Calculated properties

β-Si3N4 in P63/m, As on N's site, 6h N site, neutral, As relaxed off the site, 1e20 defects/cm³, averaged over directions; r2SCAN + T-matrix and Boltzmann transport (remark: this method missed its lab check; may not be converged in the phonon mesh; this method makes the pure crystal's conductivity far too high); lattice contribution to the thermal conductivity at 200 K: 101 W/(m K); lattice contribution to the thermal conductivity at 400 K: 59.5 W/(m K); lattice contribution to the thermal conductivity at 600 K: 43.9 W/(m K)